Formula & Space group & Case & Theory & Remark & Result \\
\hline
pristine (100) face of ZrN & - & ordered monolayer of the phosphonic acid C18H39O3P (R-PO(OH)2 → RPO3H* + ½ H2, R = octadecyl), Γ = 3.82 molecules nm⁻², 2/cell & rev-vdW-DF2 & not checked against measurements & reaction energy per molecule (from the uncoated surface and the gas, negative if favourable) -5.32 eV; reaction energy per area (from the uncoated surface and the gas, negative if favourable) -20.3 eV/nm²; work function of the uncoated surface 2.72 eV \\
amorphous Ni₅₀Ta₅₀ with one Ni atom replaced by Y & - & average over sites & RPBE on r2SCAN geometries & not checked against measurements; a learned potential made the glass; some hops differ from the host atom's; only 1 site gave a value; sites were chosen for an easy hop of the host's atom & binding energy to a neighbouring Ni vacancy (positive if they attract) 0.09 eV \\
Al at the Σ3 (111)[1-10] symmetric tilt grain boundary in bcc W & - & substituting for W, 2.87 solute atoms per nm² & LAK + Landauer transport & the same calculation in r2SCAN missed its lab check on pure metals' clean boundaries; the functionals differ widely on the added resistance; may not be converged & specific resistance added to the clean boundary's 0.66 fΩ m²; specific resistance 2.33 fΩ m²; mean electron reflection probability 63.2 %; Landauer conductance per area 0.2711 ×10¹⁵ S/m² \\
the reaction Ni(CH2CHCH2)(Cp)* + O* → Ni(CH2CHCH2)* + cyclo[CH(O)CHCHCHCH]* on Ni(111) & - & - & r2SCAN+rVV10//rev-vdW-DF2 & this method puts whole depositions too far uphill & reaction energy (each species adsorbed separately) -0.42 eV \\
Al(C₂H₅)₃_ad on the Al₃Sc(111) facet terminated by both Al and Sc and already bearing C₂H₅ at a surface density of 5.2 nm⁻² & - & slab area 1.16 × 10⁻¹⁴ cm² per cell & rev-vdW-DF2 & - & net Bader charge on the adsorbate 0.00 e; work function change on adsorption 0.23 eV; highest harmonic wavenumber of the adsorbate 2980 cm-1 \\
thermal ALD of Ru on Ru(101̄5) using Ru(chd)(CO)₃ and H₂ & - & doses: 10 Pa for 2 s then 100 Pa for 10 s, with 5 s purges, chd: 1,3-cyclohexadiene & a mean-field microkinetic model on RPBE//rev-vdW-DF2 (worse than guessing on published processes) & this model missed its lab check; every site acts as a step edge in the model; the precursor already loosens a ligand as it lands; the model has no sink for the precursor's carbon, so any that stays limits growth; no sign that the precursor is stable & highest temperature of the ALD window (scanned from 50 to 400 °C) 175 °C \\
an O vacancy with added H near the interface of Al2O3 on 4H-SiC(0001) & - & 0.8 Å into the amorphous Al2O3 from interface 1, the Si face, (0001), of 4H-SiC against Al2O3 & HSE06 & one site in one model; a lower structure may be missing; the passivant doesn't stay bonded at the defect; not checked against measurements & binding energy (positive if bound) relative to interstitial H 4.6 Å into the amorphous Al2O3 (Fermi level at the VBM of 4H-SiC) 0.65 eV \\
α-cristobalite SiO₂(101) surface with 4.9 single silanol groups per nm² & - & Sb atom (in C4H9O2Sb; bonded to 2 O, and to O of the surface) of the adsorbed product of the step O-Sb(OEt)2* + H → O-Sb(OEt)(OCHMe)* + H2 (earlier: Sb(OEt)3 binds at O-H and loses OEt as EtOH), adsorption density 0.61 nm⁻² & r2SCAN on r2SCAN+rVV10 geometries & the product may have lower forms; less sure, as electrons probably drifted into a level that the hole pulls down & Bader charge of Sb (with the core hole, counting its charge) 2.24 e; local spin moment of Sb (with the core hole) 0.13 μB; adsorbate's gain of Bader electrons with the core hole (which overstates the charge transfer) 0.21 \\
vitreous Ta₃N₅ & - & one Ar atom, at one cell's bottleneck, in a ring of 5 Ta and 5 N atoms, centred 1.78 Å from the nearest atom of the undisturbed glass, closest contact Ar to N 2.44 Å & r2SCAN on r2SCAN+rVV10 geometries & not checked against measurements; a learned potential made the glass; bonds of the glass change; a lower path may be missing; counted from a lower form of the glass & barrier to diffusion (highest point of the easiest path through the glass, relative to the lowest site) 4.17 eV \\
NO adsorbed on the Mo(110) surface precovered with 4.5 × 10^14 N(CH₃)₂/cm² & - & slab area 1.12 × 10⁻¹⁴ cm² per cell & rev-vdW-DF2 & the layer rearranges into a higher form than its reference, and a lower one may exist & shortest bond from adsorbate N to surface Mo 2.00 Å; shortest bond from adsorbate O to surface Mo 2.10 Å; N-O bond length within the adsorbate 1.43 Å \\
reaction Ir(EtCp)(chd)* → Ir(cyclo[C(CHCH3)CHCHCHCH])(chd)* + H* on Ir(211) precovered with 7.7 O per nm² & - & 1.82 nm² cell, chd: 1,3-cyclohexadiene & rev-vdW-DF2 & DFT didn't follow the whole path & zero-point correction to the forward barrier -0.06 eV \\
cubic Y₂O₃ & No. 206 & F_O–Hf_Y complex, lowest formation energy configuration for each q & HSE06 & the pair may not be bound; its two charges lie on unlike sites or axes; not checked against measurements & transition level above valence band (+2/0) 4.66 eV; pressure coefficient of the transition level's height above the valence band (+2/0) 8 meV/GPa; pressure coefficient of the transition level's depth below the conduction band (+2/0) 21 meV/GPa \\
vacancy on the Si sublattice near the nitrided SiO₂/4H-SiC interface on the polar faces & - & 1.3 Å into the 4H-SiC from interface 2, the C face, (000-1), of 4H-SiC against nitrided SiO2, at a site bonded to 2 C + 2 N & HSE06 & one site in one model; a metastable level; the defect moves or rebonds away from this site; includes a wider rearrangement of the stack; not converged with the cell's size; this method missed its lab check & transition level above valence band of 4H-SiC (+2/+1) 1.65 eV; transition level below conduction band of 4H-SiC (+2/+1) 1.48 eV; transition level above valence band of amorphous SiO2 (+2/+1) 3.94 eV; transition level below conduction band of amorphous SiO2 (+2/+1) 3.54 eV; transition level above valence band of 4H-SiC (+1/0) 1.53 eV; transition level below conduction band of 4H-SiC (+1/0) 1.61 eV \\
Cl-modified TiN(100) (N → 3 Cl, 2.8 per nm²), initially bare & - & recoil ejection of Ti from the surface, surface-normal outward recoil, E_r = 9.7 eV, Ti with 1 Ti-N / 4 Ti-Cl bonds to the surface, 0.48 Å below the topmost atom, lateral cell 0.71 nm², 0 K, one trajectory & r2SCAN molecular dynamics & - & kinetic energy of the Ti along the normal (at 83.67 fs) 1.34 eV; kinetic energy of the Ti along the normal (at 106.13 fs) 1.06 eV; kinetic energy of the Ti along the normal (at 131.39 fs) 0.92 eV; kinetic energy of the Ti along the normal (at 159.46 fs) 0.75 eV \\
AlAs & No. 216 & one-dimensional strain normal to (100), laterally clamped & RPBE & not checked against measurements & ideal strength in uniaxial strain (first peak of the true stress) 20.0 GPa; engineering tensile strain at the peak stress 36 % \\
baddeleyite (ZrO₂) & - & Nb_Zr–V_O complex, lowest formation energy configuration for each q & HSE06 & its two charges lie on unlike sites or axes; not checked against measurements & transition level above valence band (+1/0) 3.93 eV; pressure coefficient of the transition level's height above the valence band (+1/0) 14 meV/GPa; pressure coefficient of the transition level's depth below the conduction band (+1/0) -17 meV/GPa \\